LAK on r2SCAN geometries gives an O atom (neighbours Zn at 1.93 Å (which has 4 O), Zn at 1.99 Å (4 O), Zn at 2.17 Å (4 O), In at 2.21 Å (4 O); 2.41 Å from the defect) at an O vacancy holding two H (charge +1; as two H on metals; the missing O was bonded to 2 In, 1 Ga and 1 Zn; nearest metals In at 2.1 Å, Zn at 2.2 Å, Ga at 2.3 Å, In at 2.7 Å and Zn at 3.1 Å) in amorphous InGaZnO4 (remark: a learned potential made the glass; the structure isn't a minimum in HSE06; this form is never the stable one in HSE06) a s-orbital spin population in the atom's PAW sphere of 0.006 electrons and an α minus β p-electron population in the atom's PAW sphere of 0.133 electrons.